Simulation summary

- GaSb (gallium antimonide), Cu<sub>Ga</sub> center, charge -2: r2SCAN direction-independent on-site spring constant k of copper 6.2 eV/Å²